Computed values

Within a dielectric-dependent hybrid + SOC, the SrZrxGe1−xO3 (x = 0.75)/BiYO3 interface on LaInO3(001) is found to have a VBM of SrZr0.75Ge0.25O3 relative to BiYO3 of -1.25 eV, a calculated Eg(SrZr0.75Ge0.25O3) of 5.91 eV and a calculated Eg(BiYO3) of 3.60 eV.

the InxAl1−xN (x = 0.125)/AlxGa1−xN (x = 0.25) interface on GaN(0001) was studied in HSE06 + SOC (remark: this method failed a lab check: barrier for holes), where its VBM of In0.125Al0.875N relative to Al0.25Ga0.75N equals -0.301 eV.

the germanium/gallium phosphide interface on GaAs0.5P0.5(110) was studied in HSE06 + SOC, where its VBM of Ge relative to GaP equals 1.13 eV, its calculated Eg(Ge) equals 0.556 eV and its calculated Eg(GaP) equals 2.10 eV. Measurements on the interface of Ge with GaP find a valence band offset of 0.8 eV (Ge's edge is the higher, Ge overlayer on f substrate, photoemission).

the β-(AlxGa1−x)2O3 (x = 0.375)/β-AlInxGa1−xO3 (x = 0.5) interface on β-Ga2O3(−201) was studied in a dielectric-dependent hybrid + SOC (remark: this method failed a lab check: barrier for holes), where its VBM of β-Al0.75Ga1.25O3 relative to β-AlIn0.5Ga0.5O3 equals -0.332 eV.

the β-Al0.25In0.5Ga1.25O3/β-Al0.75In0.5Ga0.75O3 interface on β-Al0.25In0.5Ga1.25O3(−201) was studied in a dielectric-dependent hybrid + SOC (remark: this method failed a lab check: barrier for holes), where its VBM of β-Al0.25In0.5Ga1.25O3 relative to β-Al0.75In0.5Ga0.75O3 equals 0.112 eV.

the germanium/Al0.0625Ga0.9375As0.375P0.625 interface on GaAs(110) was studied in HSE06 + SOC, where its VBM of Ge relative to Al0.0625Ga0.9375As0.375P0.625 equals 0.826 eV, its calculated Eg(Ge) equals 0.711 eV and its calculated Eg(Al0.0625Ga0.9375As0.375P0.625) equals 1.73 eV.

the β-Al0.25In0.25Ga1.5O3/β-(AlxGa1−x)2O3 (x = 0.125) interface on β-Al0.25Ga1.75O3(−201) was studied in a dielectric-dependent hybrid + SOC (remark: this method failed a lab check: barrier for holes), where its VBM of β-Al0.25In0.25Ga1.5O3 relative to β-Al0.25Ga1.75O3 equals 0.117 eV.

the AlxGa1−xN (x = 0.375)/In0.0625Al0.0625Ga0.875N interface on GaN(0001) was studied in HSE06 + SOC (remark: this method failed a lab check: barrier for holes), where its VBM of Al0.375Ga0.625N relative to In0.0625Al0.0625Ga0.875N equals -0.280 eV.

Within a dielectric-dependent hybrid + SOC, PbZr0.75Ti0.25O3/Sr0.5Pb0.5Zr0.75Ti0.25O3 on PbZr0.75Ti0.25O3(001) is found to have a VBM of PbZr0.75Ti0.25O3 relative to Sr0.5Pb0.5Zr0.75Ti0.25O3 of -0.0101 eV, a calculated Eg(PbZr0.75Ti0.25O3) of 3.23 eV and a calculated Eg(Sr0.5Pb0.5Zr0.75Ti0.25O3) of 3.39 eV.

Within a dielectric-dependent hybrid + SOC, β-In0.25Ga1.75O3/β-Al0.25Ga1.75O3 on β-In0.25Ga1.75O3(010) (remark: this method failed a lab check: barrier for holes) is found to have a VBM of β-In0.25Ga1.75O3 relative to β-Al0.25Ga1.75O3 of -0.104 eV.

Within a dielectric-dependent hybrid + SOC, the LaxBi1−xInO3 (x = 0.5)/potassium tantalate interface on SrSnO3(001) is found to have a VBM of La0.5Bi0.5InO3 relative to KTaO3 of 0.685 eV, a calculated Eg(La0.5Bi0.5InO3) of 4.02 eV and a calculated Eg(KTaO3) of 3.66 eV.

the gallium nitride/AlxGa1−xN (x = 0.375) interface on ZnO(10−10) was studied in HSE06 + SOC (remark: this method failed a lab check: barrier for holes), where its VBM of GaN relative to Al0.375Ga0.625N equals 0.228 eV.

Within HSE06 + SOC, Al0.1875Ga0.8125N/In0.1875Al0.0625Ga0.75N on Al0.1875Ga0.8125N(0001) (remark: this method failed a lab check: barrier for holes) is found to have a VBM of Al0.1875Ga0.8125N relative to In0.1875Al0.0625Ga0.75N of -0.297 eV.

the germanium/Al0.0625Ga0.9375As0.6875P0.125Sb0.1875 interface on GaAs(110) was studied in HSE06 + SOC, where its VBM of Ge relative to Al0.0625Ga0.9375As0.6875P0.125Sb0.1875 equals 0.373 eV, its calculated Eg(Ge) equals 0.711 eV and its calculated Eg(Al0.0625Ga0.9375As0.6875P0.125Sb0.1875) equals 1.23 eV.

Within HSE06 + SOC, Zn0.625Cd0.375S0.5625Se0.4375/Al0.3125Ga0.6875As0.6875P0.3125 on GaAs(110) is found to have a VBM of Zn0.625Cd0.375S0.5625Se0.4375 relative to Al0.3125Ga0.6875As0.6875P0.3125 of -0.922 eV, a calculated Eg(Zn0.625Cd0.375S0.5625Se0.4375) of 2.27 eV and a calculated Eg(Al0.3125Ga0.6875As0.6875P0.3125) of 1.92 eV.

Within HSE06 + SOC, the In0.1875Al0.625Ga0.1875N/gallium nitride interface on GaN(0001) (remark: this method failed a lab check: barrier for holes) is found to have a VBM of In0.1875Al0.625Ga0.1875N relative to GaN of -0.267 eV.

Within a dielectric-dependent hybrid + SOC, the lead titanate/potassium niobate interface on K0.5Na0.5TaO3(001) is found to have a VBM of PbTiO3 relative to KNbO3 of 1.02 eV, a calculated Eg(PbTiO3) of 2.47 eV and a calculated Eg(KNbO3) of 2.96 eV.

Within a dielectric-dependent hybrid + SOC, LaScO3/LaIn0.25Y0.75O3 on LaInO3(001) is found to have a VBM of LaScO3 relative to LaIn0.25Y0.75O3 of 0.0541 eV, a calculated Eg(LaScO3) of 6.05 eV and a calculated Eg(LaIn0.25Y0.75O3) of 6.30 eV.

β-Al0.25Ga1.75O3/β-Ga2O3 on β-Al0.5In0.25Ga1.25O3(010) was studied in a dielectric-dependent hybrid + SOC (remark: this method failed a lab check: barrier for holes), where its VBM of β-Al0.25Ga1.75O3 relative to β-Ga2O3 equals 0.0284 eV.

Sr0.5Pb0.5TiO3/LaAl0.5Sc0.5O3 on BaTiO3(001) was studied in a dielectric-dependent hybrid + SOC, where its VBM of Sr0.5Pb0.5TiO3 relative to LaAl0.5Sc0.5O3 equals 1.01 eV, its calculated Eg(Sr0.5Pb0.5TiO3) equals 2.62 eV and its calculated Eg(LaAl0.5Sc0.5O3) equals 6.23 eV.

Within HSE06 + SOC, the zinc oxide/CdxZn1−xO (x = 0.25) interface on ZnO(10−10) (remark: this method failed a lab check: barrier for holes) is found to have a VBM of ZnO relative to Cd0.25Zn0.75O of -0.0344 eV.

Within a dielectric-dependent hybrid + SOC, BaSn0.5Ge0.5O3/SrHf0.5Ti0.5O3 on BaSn0.5Ge0.5O3(001) is found to have a VBM of BaSn0.5Ge0.5O3 relative to SrHf0.5Ti0.5O3 of -0.0286 eV, a calculated Eg(BaSn0.5Ge0.5O3) of 2.04 eV and a calculated Eg(SrHf0.5Ti0.5O3) of 4.65 eV.

Within a dielectric-dependent hybrid + SOC, the β-(InxGa1−x)2O3 (x = 0.125)/β-Al0.75In0.5Ga0.75O3 interface on β-Al0.75In0.5Ga0.75O3(010) (remark: this method failed a lab check: barrier for holes) is found to have a VBM of β-In0.25Ga1.75O3 relative to β-Al0.75In0.5Ga0.75O3 of -0.0292 eV.

Within HSE06 + SOC, CdS/In0.875Ga0.125As0.5625P0.4375 on InP(110) is found to have a VBM of CdS relative to In0.875Ga0.125As0.5625P0.4375 of -1.26 eV, a calculated Eg(CdS) of 2.09 eV and a calculated Eg(In0.875Ga0.125As0.5625P0.4375) of 0.814 eV.

the β-(AlxGa1−x)2O3 (x = 0.375)/β-(AlxGa1−x)2O3 (x = 0.75) interface on β-Al0.75Ga1.25O3(−201) was studied in a dielectric-dependent hybrid + SOC (remark: this method failed a lab check: barrier for holes), where its VBM of β-Al0.75Ga1.25O3 relative to β-Al1.5Ga0.5O3 equals 0.261 eV.

Within HSE06 + SOC, the gallium nitride/aluminum nitride interface on Al0.5Ga0.5N(10−10) (remark: this method failed a lab check: barrier for holes) is found to have a VBM of GaN relative to AlN of 0.911 eV. Measurements on the interface of AlN with GaN find a valence band offset of 0.6 eV (GaN's edge is the higher, film, GaN/AlN order, SiC or Al2O3 substrate, XPS).

the CaxPb1−xHfO3 (x = 0.5)/SrZrxHf1−xO3 (x = 0.75) interface on Ca0.5Pb0.5HfO3(001) was studied in a dielectric-dependent hybrid + SOC, where its VBM of Ca0.5Pb0.5HfO3 relative to SrZr0.75Hf0.25O3 equals 1.47 eV, its calculated Eg(Ca0.5Pb0.5HfO3) equals 4.39 eV and its calculated Eg(SrZr0.75Hf0.25O3) equals 6.01 eV.

Within a dielectric-dependent hybrid + SOC, PbHfO3/Sr0.5Pb0.5HfO3 on LaInO3(001) is found to have a VBM of PbHfO3 relative to Sr0.5Pb0.5HfO3 of 0.0593 eV, a calculated Eg(PbHfO3) of 3.33 eV and a calculated Eg(Sr0.5Pb0.5HfO3) of 4.34 eV.

Within a dielectric-dependent hybrid + SOC, SrSn0.25Ti0.75O3/SrTiO3 on SrSn0.25Ti0.75O3(001) is found to have a VBM of SrSn0.25Ti0.75O3 relative to SrTiO3 of -0.320 eV, a calculated Eg(SrSn0.25Ti0.75O3) of 3.76 eV and a calculated Eg(SrTiO3) of 3.43 eV.

In0.5Ga0.5As/CdS on InP(110) was studied in HSE06 + SOC, where its VBM of In0.5Ga0.5As relative to CdS equals 1.39 eV, its calculated Eg(In0.5Ga0.5As) equals 0.644 eV and its calculated Eg(CdS) equals 2.09 eV.

the β-Ga2O3/β-AlxIn1−xGaO3 (x = 0.5) interface on β-Al0.25Ga1.75O3(010) was studied in a dielectric-dependent hybrid + SOC (remark: this method failed a lab check: barrier for holes), where its VBM of β-Ga2O3 relative to β-Al0.5In0.5GaO3 equals -0.270 eV.

Within a dielectric-dependent hybrid + SOC, β-Al0.75Ga1.25O3/β-Al0.5Ga1.5O3 on β-Al0.75Ga1.25O3(001) (remark: this method failed a lab check: barrier for holes) is found to have a VBM of β-Al0.75Ga1.25O3 relative to β-Al0.5Ga1.5O3 of -0.0894 eV.